Computed values

Formula & Case & Method & Remark & Result \\
\hline
CH3CCH adsorbed on Sc/Si-terminated ScSi(010) (axes c < a < b) & - & r2SCAN+rVV10//rev-vdW-DF2 & the same calculation in rev-vdW-DF2 missed its lab check & binding energy to the surface (negative if bound) -1.89 eV; ΔE$_{form}$ (ref. CH$_{4}$(g) and H$_{2}$(g)) 3.42 eV \\
EtSH adsorbed on hydroxylated bixbyite In2O3(111), with 3.4 bridging OH per nm² & coverage 0.56 per nm², intact & rev-vdW-DF2//r2SCAN+rVV10 & not checked against measurements; at best metastable, as a reacted form is lower in r2SCAN+rVV10 & ΔE$_{ads}$ (negative means binding) -0.69 eV \\
chd adsorbed on Si-terminated C54-TiSi2(111) & chd: 1,3-cyclohexadiene & optB88-vdW//rev-vdW-DF2 & the same calculation in rev-vdW-DF2 missed its lab check & binding energy to the surface (negative if bound) -0.88 eV; ΔE$_{form}$ (ref. CH$_{4}$(g) and H$_{2}$(g)) 5.62 eV \\
SiHBr$_{3}$ adsorbed on the (10-12) facet of TaSi$_{2}$ with Si as the terminating layer & - & r2SCAN+rVV10//rev-vdW-DF2 & the same calculation in rev-vdW-DF2 missed its lab check & binding energy to the surface (negative if bound) -0.51 eV; formation energy relative to HBr(g), SiH$_{4}$(g) and H$_{2}$(g) -2.91 eV \\
CH$_{3}$OH/Ru(0001) with 1.3 preadsorbed C6H5C2H5 per nm² & 1.59 nm² cell, PhEt: ethylbenzene & optB88-vdW//rev-vdW-DF2 & the same calculation in rev-vdW-DF2 missed its lab check on clean surfaces & binding energy to the surface (negative if bound) -0.65 eV \\
GaMe3 adsorbed on aminated monoclinic HfO2(001), with 3.8 bridging NH2 and 3.8 bridging OH per nm² & coverage 0.95 per nm², intact & ωB97M-V//r2SCAN+rVV10 & not checked against measurements; the surface is metastable, as it has a lower form & ΔE$_{ads}$ (negative means binding) -1.12 eV \\
hydroxylated α-Al$_{2}$O$_{3}$(0001) (15.3 bridging OH per nm²) with adsorbed Co(CO)$_{3}$(NO) & coverage 0.73 per nm², intact & RPBE-D3//r2SCAN+rVV10 & not checked against measurements & ΔE$_{ads}$ (negative means binding) -0.52 eV \\
SiHCl$_{3}$ adsorbed on the clean RuAl(110) surface & coverage 1.00 per nm², intact & rev-vdW-DF2 & the same calculation in r2SCAN+rVV10 missed its lab check; at best metastable, as a reacted form is lower in r2SCAN+rVV10 & ΔE$_{ads}$ (negative means binding) -0.77 eV \\
H$_{2}$O on clean monoclinic ZrO$_{2}$(001) & coverage 0.93 per nm², intact & r2SCAN+rVV10 & the surface is metastable, as it has a lower form; at best metastable, as a reacted form is lower in r2SCAN+rVV10 & ΔE$_{ads}$ (negative means binding) -1.54 eV \\
HF(ads) on dehydrated amorphous SiO$_{2}$, 1.4 free OH per 100 Å², strained Si exposed & coverage 0.69 per nm², intact & RPA+rSE@PBEsol//r2SCAN+rVV10 & not checked against measurements; one small patch, and a learned potential made the glass; the surface is metastable, as it has a lower form & ΔE$_{ads}$ (negative means binding) -0.74 eV \\
PH$_{3}$ on Si(100)-(2×1) with each dimer atom capped by a single Cl & coverage 0.85 per nm², intact & HSE06-D3//r2SCAN+rVV10 & not checked against measurements & ΔE$_{ads}$ (negative means binding) -0.18 eV \\
BHCl$_{2}$ on the (111) surface of iridium & - & rev-vdW-DF2 & this method missed its lab check; some starts fell apart, so it may be short-lived & binding energy to the surface (negative if bound) -1.30 eV; formation energy relative to HCl(g), BH$_{3}$(g) and H$_{2}$(g) -3.08 eV \\
NHNH adsorbed on Hf/N-terminated HfN(100) & - & rev-vdW-DF2 & this method missed its lab check; the program warned about an electronic state & binding energy to the surface (negative if bound) -3.07 eV; ΔE$_{form}$ (ref. NH$_{3}$(g) and H$_{2}$(g)) 0.18 eV \\
CO adsorbed on monolayer WSe$_{2}$ (freestanding) & coverage 0.66 per nm², intact & r2SCAN+rVV10 & not checked against measurements & ΔE$_{ads}$ (negative means binding) -0.11 eV \\
monatomic O adsorbed on the NH$_{2}$- and H-covered (10-10) face of GaN (one NH$_{2}$ on every outermost Ga, one H on every outermost N) & coverage 1.01 per nm² & HSE06-D3//r2SCAN+rVV10 & not checked against measurements; at best metastable, as a reacted form is lower in r2SCAN+rVV10 & ΔE$_{ads}$ (negative means binding) -2.74 eV; E$_{ad}$ referenced to 0.5 O$_{2}$ -0.03 eV \\
CO adsorbed on amorphous InGaZnO4 with 6.9 OH per nm² & coverage 0.86 per nm², intact & ωB97M-V//r2SCAN+rVV10 & not checked against measurements; one small patch, and a learned potential made the glass; the surface is metastable, as it has a lower form; at best metastable, as a reacted form is lower in r2SCAN+rVV10; a bond of the surface opens & ΔE$_{ads}$ (negative means binding) -0.12 eV \\
SiBr$_{2}$ on the (110) surface of molybdenum & - & rev-vdW-DF2 & this method missed its lab check; some starts fell apart, so it may be short-lived & binding energy to the surface (negative if bound) -3.29 eV; formation energy relative to HBr(g), SiH$_{4}$(g) and H$_{2}$(g) -3.51 eV \\
SiHBr3 adsorbed on Si-terminated Mo3Si(110) & - & rev-vdW-DF2 & this method missed its lab check; some starts fell apart, so it may be short-lived & binding energy to the surface (negative if bound) -0.61 eV; formation energy relative to HBr(g), SiH$_{4}$(g) and H$_{2}$(g) -2.90 eV \\
trisilylamine adsorbed on fluorinated β-Ga2O3(010), with 2.9 terminal F and 8.7 bridging F per nm² & coverage 0.73 per nm², intact & ωB97M-V//r2SCAN+rVV10 & not checked against measurements; the surface is metastable, as it has a lower form; at best metastable, as a reacted form is lower in r2SCAN+rVV10 & ΔE$_{ads}$ (negative means binding) -1.23 eV \\
Si2H6 adsorbed on β-Si3N4(0001) with 6.0 OH and 6.0 NH per nm² & coverage 0.67 per nm², intact & RPBE-D3//r2SCAN+rVV10 & not checked against measurements; the surface is metastable, as it has a lower form & ΔE$_{ads}$ (negative means binding) -0.35 eV \\
PEt3 adsorbed on bare Cu(111) & coverage 0.67 per nm², intact & rev-vdW-DF2 & the same calculation in r2SCAN+rVV10 missed its lab check & ΔE$_{ads}$ (negative means binding) -1.65 eV \\
SiBrCl$_{3}$ on Si-terminated tetragonal WSi$_{2}$(112) & - & RPBE//rev-vdW-DF2 & the same calculation in rev-vdW-DF2 missed its lab check & binding energy to the surface (negative if bound) 0.24 eV; formation energy relative to HCl(g), SiH$_{4}$(g), HBr(g) and H$_{2}$(g) -2.47 eV \\
Mo(CO)₆ on C(100)-(2×1):H with one H per dimer carbon & coverage 0.99 × 10¹⁴ cm⁻², molecular state & ωB97M-V//r2SCAN+rVV10 & not checked against measurements & ΔE$_{ads}$ (negative means binding) -0.44 eV \\
CH$_{3}$NH$_{2}$ adsorbed at the Si-terminated (011) face of MnP-structured RhSi, with axes b < a < c & - & RPBE//rev-vdW-DF2 & the same calculation in rev-vdW-DF2 missed its lab check & binding energy to the surface (negative if bound) -0.82 eV; formation energy relative to CH$_{4}$(g), NH$_{3}$(g) and H$_{2}$(g) 0.34 eV \\
MeSH adsorbed on bare W(110) & coverage 0.88 per nm², intact & RPBE & the same calculation in r2SCAN+rVV10 missed its lab check; at best metastable, as a reacted form is lower in r2SCAN+rVV10 & ΔE$_{ads}$ (negative means binding) -0.96 eV \\
RhF$_{3}$ adsorbed on the Al/Rh-terminated RhAl(110) surface & - & r2SCAN+rVV10//rev-vdW-DF2 & the same calculation in rev-vdW-DF2 missed its lab check; some starts fell apart, so it may be short-lived & binding energy to the surface (negative if bound) -5.14 eV; reaction energy of formation from solid rhodium, gaseous HF and gaseous H$_{2}$ -0.42 eV \\
SiMe3(NMe2) adsorbed on bare rutile SnO2(110) & coverage 0.78 per nm², intact & HSE06-D3//r2SCAN+rVV10 & not checked against measurements; depends on the slab's thickness; at best metastable, as a reacted form is lower in r2SCAN+rVV10 & ΔE$_{ads}$ (negative means binding) -1.83 eV \\
C2H4 adsorbed on Al-terminated Al3Ti(110) & - & rev-vdW-DF2 & this method missed its lab check & binding energy to the surface (negative if bound) -0.48 eV; ΔE$_{form}$ (ref. CH$_{4}$(g) and H$_{2}$(g)) 1.88 eV \\
XeF2 adsorbed on bare Pt(111) & coverage 0.94 per nm², intact & rev-vdW-DF2 & the same calculation in r2SCAN+rVV10 missed its lab check; at best metastable, as a reacted form is lower in r2SCAN+rVV10 & ΔE$_{ads}$ (negative means binding) -0.35 eV \\
cyclo[CH$_{2}$CH$_{2}$CH$_{2}$CH$_{2}$CH$_{2}$CH$_{2}$] adsorbed on MoSi$_{2}$(112), tetragonal polymorph, Si-terminated & - & r2SCAN+rVV10//rev-vdW-DF2 & the same calculation in rev-vdW-DF2 missed its lab check & binding energy to the surface (negative if bound) -0.46 eV; ΔE$_{form}$ (ref. CH$_{4}$(g) and H$_{2}$(g)) 3.88 eV \\
O$_{2}$ on the hydroxylated (0001) surface of hexagonal La$_{2}$O$_{3}$ carrying 10.0 OH groups per nm² & coverage 0.83 per nm², intact & ωB97M-V//r2SCAN+rVV10 & not checked against measurements; one of several forms of this termination; the surface is metastable, as it has a lower form & ΔE$_{ads}$ (negative means binding) -0.16 eV \\
GeH4 adsorbed on bare Ge(100), with buckled dimers (p(2×2)) & coverage 0.78 per nm², intact & ωB97M-V//r2SCAN+rVV10 & the same calculation in r2SCAN+rVV10 missed its lab check; at best metastable, as a reacted form is lower in r2SCAN+rVV10 & ΔE$_{ads}$ (negative means binding) -0.46 eV \\